Q: What does DFT-LDA give for Ni4Sn (space group #166)?
A: The total magnetic moment per atom is 0.30 μ_B/atom.

Q: What does GGA-PBEsol give for LiNi5 (space group #155) (spins ferromagnetic)?
A: The total magnetic moment per atom is 0.44 μ_B/atom.

Q: What does MS2 give for ZrMn2 (space group #227)?
A: The total magnetic moment per atom is 0.53 μ_B/atom.

Task: estimate the SCAN+rVV10 result for NbCr3C4 (space group #221) (-3% biaxial strain in the (001) plane).
Answer: total magnetic moment per atom 0.78 μ_B/atom

Task: estimate the r2SCAN meta-GGA result for Co4NiPt4Cu (space group Cm) (at 6 GPa).
Answer: total magnetic moment per atom 0.99 μ_B/atom

Q: What does HSEsol give for Ca2CoAlO6 (space group C2/m)?
A: The total magnetic moment per atom is 0.20 μ_B/atom.

Task: estimate the N12 result for MnPt7 (space group #139).
Answer: total magnetic moment per atom 0.59 μ_B/atom

Q: What does BEEF-vdW give for CoSnO3 (space group R-3) (-3% uniaxial strain along [0001], other dimensions held)?
A: The total magnetic moment per atom is 0.60 μ_B/atom.

Q: What does GGA-PBEsol give for Rb2CoF4 (space group #139) (-1% uniaxial strain along [110])?
A: The total magnetic moment per atom is 0.43 μ_B/atom.

Q: What does mBEEF give for Ag2CoSiTe4 (space group #121)?
A: The total magnetic moment per atom is 0.37 μ_B/atom.

Q: What does GGA-PBEsol give for RuPtCuAl3 (space group Pmm2)?
A: The total magnetic moment per atom is 0.12 μ_B/atom.

Q: What does r2SCAN meta-GGA give for PuH3 (space group #194)?
A: The total magnetic moment per atom is 1.25 μ_B/atom.